{"formula": "an adlayer of atomic I on W(110)", "case": "1.14 nm² cell", "xc": "RPBE//rev-vdW-DF2", "average formation energy per adsorbed species at 0.9 per square nanometre, relative to I2 in the gas phase [eV]": -2.01, "average formation energy per adsorbed species at 1.8 per square nanometre, relative to I2 in the gas phase [eV]": -1.99, "average formation energy per adsorbed species at 2.6 per square nanometre, relative to I2 in the gas phase [eV]": -1.98, "average formation energy per adsorbed species at 3.5 per square nanometre, relative to I2 in the gas phase [eV]": -2.00, "average formation energy per adsorbed species at 4.4 per square nanometre, relative to I2 in the gas phase [eV]": -1.90, "average formation energy per adsorbed species at 5.3 per square nanometre, relative to I2 in the gas phase [eV]": -1.81}
{"formula": "CH overlayer on θ-CuAl2(001) with Al termination", "case": "surface cell area 1.46 nm²", "xc": "RPBE//rev-vdW-DF2", "remark": "not checked against measurements; the surface itself rearranges", "average formation energy per adsorbate with respect to CH4 and H2 gases, 2.7 adsorbates/nm² [eV]": 0.94, "average formation energy per adsorbate with respect to CH4 and H2 gases, 5.5 adsorbates/nm² [eV]": 0.93, "average formation energy per adsorbate with respect to CH4 and H2 gases, 6.2 adsorbates/nm² [eV]": 1.07, "average formation energy per adsorbate with respect to CH4 and H2 gases, 6.8 adsorbates/nm² [eV]": 1.16, "average formation energy per adsorbate with respect to CH4 and H2 gases, 8.2 adsorbates/nm² [eV]": 1.32, "average formation energy per adsorbate with respect to CH4 and H2 gases, 8.9 adsorbates/nm² [eV]": 1.40}
{"formula": "Mo(321) slab with a CH adsorbate layer", "case": "surface cell area 1.11 nm²", "xc": "optB88-vdW//rev-vdW-DF2", "average formation energy per adsorbate with respect to CH4 and H2 gases, 0.9 adsorbates/nm² [eV]": 0.47, "average formation energy per adsorbate with respect to CH4 and H2 gases, 3.6 adsorbates/nm² [eV]": 0.41, "average formation energy per adsorbate with respect to CH4 and H2 gases, 5.4 adsorbates/nm² [eV]": 0.39, "average formation energy per adsorbate with respect to CH4 and H2 gases, 7.2 adsorbates/nm² [eV]": 0.46}
{"formula": "an adlayer of atomic Al on Ru(0001)", "case": "1.02 nm² cell", "xc": "optB88-vdW//rev-vdW-DF2", "remark": "not checked against measurements", "average formation energy per adsorbate with respect to solid Al, 1.0 adsorbates/nm² [eV]": -0.88, "average formation energy per adsorbate with respect to solid Al, 9.8 adsorbates/nm² [eV]": -1.15, "average formation energy per adsorbate with respect to solid Al, 11.8 adsorbates/nm² [eV]": -1.15, "average formation energy per adsorbate with respect to solid Al, 13.8 adsorbates/nm² [eV]": -1.09, "average formation energy per adsorbate with respect to solid Al, 15.7 adsorbates/nm² [eV]": -0.98}
{"formula": "adsorbed CN on Si-terminated PtSi(011), with lattice axes ordered b < a < c", "case": "surface cell area 1.58 nm²", "xc": "optB88-vdW//rev-vdW-DF2", "remark": "not checked against measurements; the surface itself rearranges", "mean formation energy per adsorbate at 5.7 per nm², referenced to CH4(g), NH3(g) and H2(g) [eV]": 2.38, "mean formation energy per adsorbate at 6.3 per nm², referenced to CH4(g), NH3(g) and H2(g) [eV]": 2.47}
{"formula": "atomic F adlayer on Si-terminated NiSi2(111)", "case": "surface cell area 1.15 nm²", "xc": "optB88-vdW//rev-vdW-DF2", "remark": "not checked against measurements; the surface itself rearranges; at best metastable in rev-vdW-DF2; may be far too high, as forms that rebuild the surface were set aside", "average formation energy per adsorbed species at 15.6 per square nanometre, relative to F2 in the gas phase [eV]": -3.90}
{"formula": "an adlayer of NH on Al-terminated γ-TiAl(110)", "case": "1.37 nm² cell", "xc": "RPBE//rev-vdW-DF2", "remark": "not checked against measurements; the surface itself rearranges; may be far too high, as forms that rebuild the surface were set aside", "average formation energy per adsorbate with respect to NH3 and H2 gases, 15.3 adsorbates/nm² [eV]": -0.23}
{"formula": "adlayer of CN on the Al termination of Al3Ta(110)", "case": "surface cell area 1.4 nm²", "xc": "RPBE//rev-vdW-DF2", "remark": "not checked against measurements; the surface itself rearranges", "mean formation energy per adsorbate at 4.3 per nm², referenced to CH4(g), NH3(g) and H2(g) [eV]": 2.63, "mean formation energy per adsorbate at 5.7 per nm², referenced to CH4(g), NH3(g) and H2(g) [eV]": 2.64}
{"formula": "an adlayer of atomic Ni on Ni/Si-terminated NiSi(111)", "case": "1.16 nm² cell", "xc": "r2SCAN+rVV10//rev-vdW-DF2", "remark": "not checked against measurements; the surface itself rearranges; at best metastable in rev-vdW-DF2; may include the slab's own magnetism; may be far too high, as forms that rebuild the surface were set aside", "average formation energy per adsorbate with respect to solid Ni, 18.1 adsorbates/nm² [eV]": 0.03, "average formation energy per adsorbate with respect to solid Ni, 23.3 adsorbates/nm² [eV]": 0.10}
{"formula": "an adlayer of SiH on Si-terminated C49-TiSi2(021) (axes a < c < b)", "case": "1.36 nm² cell", "xc": "rev-vdW-DF2", "remark": "not checked against measurements", "average formation energy per adsorbate with respect to SiH4 and H2 gases, 11.8 adsorbates/nm² [eV]": -0.33, "average formation energy per adsorbate with respect to SiH4 and H2 gases, 12.5 adsorbates/nm² [eV]": -0.28}
{"formula": "an adlayer of atomic O on Co(0001)", "case": "0.85 nm² cell", "xc": "RPBE//rev-vdW-DF2", "remark": "not checked against measurements", "average formation energy per adsorbed species at 1.2 per square nanometre, relative to O2 in the gas phase [eV]": -2.25, "average formation energy per adsorbed species at 4.7 per square nanometre, relative to O2 in the gas phase [eV]": -2.23, "average formation energy per adsorbed species at 7.1 per square nanometre, relative to O2 in the gas phase [eV]": -2.02, "average formation energy per adsorbed species at 9.4 per square nanometre, relative to O2 in the gas phase [eV]": -1.88, "average formation energy per adsorbed species at 11.8 per square nanometre, relative to O2 in the gas phase [eV]": -1.71, "average formation energy per adsorbed species at 14.1 per square nanometre, relative to O2 in the gas phase [eV]": -1.53}
{"formula": "adlayer of EtCp on Ir(111)", "case": "surface cell area 1.61 nm²", "xc": "RPBE//rev-vdW-DF2", "remark": "not checked against measurements", "average formation energy per adsorbate with respect to CH4 and H2 gases, 0.6 adsorbates/nm² [eV]": 7.28, "average formation energy per adsorbate with respect to CH4 and H2 gases, 1.2 adsorbates/nm² [eV]": 7.41, "average formation energy per adsorbate with respect to CH4 and H2 gases, 1.9 adsorbates/nm² [eV]": 7.52, "average formation energy per adsorbate with respect to CH4 and H2 gases, 2.5 adsorbates/nm² [eV]": 7.59, "average formation energy per adsorbate with respect to CH4 and H2 gases, 3.1 adsorbates/nm² [eV]": 8.22}
{"formula": "CHC-covered Sc/Si-terminated ScSi(010) (c < a < b setting)", "case": "surface cell area 1.16 nm²", "xc": "r2SCAN+rVV10//rev-vdW-DF2", "remark": "not checked against measurements; the surface itself rearranges; at best metastable in rev-vdW-DF2", "average formation energy per adsorbate with respect to CH4 and H2 gases, 9.5 adsorbates/nm² [eV]": 3.99}
{"formula": "adlayer of RuCp on Ru/Si-terminated CsCl-type RuSi(110)", "case": "surface cell area 1.7 nm²", "xc": "rev-vdW-DF2", "remark": "not checked against measurements", "mean energy of formation per adsorbate from Ru(s), CH4(g) and H2(g) at 0.6 per nm² [eV]": 5.35, "mean energy of formation per adsorbate from Ru(s), CH4(g) and H2(g) at 1.2 per nm² [eV]": 5.37, "mean energy of formation per adsorbate from Ru(s), CH4(g) and H2(g) at 1.8 per nm² [eV]": 5.39, "mean energy of formation per adsorbate from Ru(s), CH4(g) and H2(g) at 2.4 per nm² [eV]": 5.44, "mean energy of formation per adsorbate from Ru(s), CH4(g) and H2(g) at 2.9 per nm² [eV]": 5.52, "mean energy of formation per adsorbate from Ru(s), CH4(g) and H2(g) at 3.5 per nm² [eV]": 5.62}
{"formula": "adsorbed N(CH3)2 layer on the Si-terminated (210) surface of HfSi (lattice constants b < c < a)", "case": "surface cell area 1.07 nm²", "xc": "r2SCAN+rVV10//rev-vdW-DF2", "remark": "not checked against measurements; the surface itself rearranges", "mean formation energy per adsorbate at 6.5 per nm², referenced to CH4(g), NH3(g) and H2(g) [eV]": 2.01}
{"formula": "atomic nitrogen adsorbed as a layer on Al/Ni-terminated NiAl(110)", "case": "surface cell area 0.94 nm²", "xc": "RPBE//rev-vdW-DF2", "remark": "not checked against measurements", "average formation energy per adsorbed species at 1.1 per square nanometre, relative to N2 in the gas phase [eV]": 0.13}
{"formula": "CN adsorbed on Si-terminated tetragonal MoSi2(112)", "case": "surface cell area 1.24 nm²", "xc": "RPBE//rev-vdW-DF2", "remark": "not checked against measurements; the surface itself rearranges", "mean formation energy per adsorbate at 8.1 per nm², referenced to CH4(g), NH3(g) and H2(g) [eV]": 3.20, "mean formation energy per adsorbate at 9.7 per nm², referenced to CH4(g), NH3(g) and H2(g) [eV]": 3.28}
{"formula": "adlayer of SiF on the Si termination of CoSi2(111)", "case": "surface cell area 1.12 nm²", "xc": "r2SCAN+rVV10//rev-vdW-DF2", "remark": "not checked against measurements", "mean formation energy per adsorbate at 11.7 per nm², referenced to HF(g), SiH4(g) and H2(g) [eV]": -1.48}
{"formula": "an adlayer of NH on Si-terminated ZrSi2(021) (axes c < a < b)", "case": "0.92 nm² cell", "xc": "rev-vdW-DF2", "remark": "not checked against measurements; the surface itself rearranges; at best metastable in rev-vdW-DF2", "average formation energy per adsorbate with respect to NH3 and H2 gases, 18.6 adsorbates/nm² [eV]": -0.13}
{"formula": "Br adatom overlayer on Rh(111)", "case": "surface cell area 1.01 nm²", "xc": "r2SCAN+rVV10//rev-vdW-DF2", "remark": "lies above a mixture of thinner and denser layers in rev-vdW-DF2; the slab's lower magnetic state isn't used", "average formation energy per adsorbed species at 9.9 per square nanometre, relative to Br2 in the gas phase [eV]": -1.57}
{"formula": "adlayer of (CH3)3CN on the Si termination of TaSi2(10-12)", "case": "surface cell area 2.04 nm²", "xc": "optB88-vdW//rev-vdW-DF2", "remark": "not checked against measurements", "mean formation energy per adsorbate at 0.5 per nm², referenced to CH4(g), NH3(g) and H2(g) [eV]": 1.43, "mean formation energy per adsorbate at 1.0 per nm², referenced to CH4(g), NH3(g) and H2(g) [eV]": 1.45, "mean formation energy per adsorbate at 1.5 per nm², referenced to CH4(g), NH3(g) and H2(g) [eV]": 1.48, "mean formation energy per adsorbate at 2.0 per nm², referenced to CH4(g), NH3(g) and H2(g) [eV]": 1.48, "mean formation energy per adsorbate at 2.5 per nm², referenced to CH4(g), NH3(g) and H2(g) [eV]": 1.57, "mean formation energy per adsorbate at 2.9 per nm², referenced to CH4(g), NH3(g) and H2(g) [eV]": 1.67}
{"formula": "F adatom overlayer on Ni(111)", "case": "surface cell area 0.85 nm²", "xc": "r2SCAN+rVV10//rev-vdW-DF2", "remark": "not checked against measurements", "average formation energy per adsorbed species at 1.2 per square nanometre, relative to F2 in the gas phase [eV]": -3.49}
{"formula": "OH adsorbed on Co/Si-terminated CoSi(100)", "case": "surface cell area 1.17 nm²", "xc": "r2SCAN+rVV10//rev-vdW-DF2", "remark": "not checked against measurements; the energy of spin polarization is rev-vdW-DF2's; the slab's lower magnetic state isn't used", "average formation energy per adsorbate with respect to H2O and H2 gases, 0.9 adsorbates/nm² [eV]": -0.98, "average formation energy per adsorbate with respect to H2O and H2 gases, 3.4 adsorbates/nm² [eV]": -0.96, "average formation energy per adsorbate with respect to H2O and H2 gases, 5.1 adsorbates/nm² [eV]": -0.93}
{"formula": "SiH adlayer on Si-terminated MnP-type RhSi(011) (b < a < c)", "case": "surface cell area 1.58 nm²", "xc": "RPBE//rev-vdW-DF2", "remark": "not checked against measurements; at best metastable in rev-vdW-DF2", "average formation energy per adsorbate with respect to SiH4 and H2 gases, 13.9 adsorbates/nm² [eV]": 0.10}